First-principles data

RPBE//rev-vdW-DF2 predicts that Al(CH₃)₃ adsorbed on the (0001) surface of ruthenium precovered with 1.3 hfac per nm² (1.59 nm² cell, hfac: hexafluoroacetylacetonate) (remark: the same calculation in rev-vdW-DF2 missed its lab check on clean surfaces; an adsorbed state may be short-lived) has an E_ad (negative = bound) of -0.24 eV.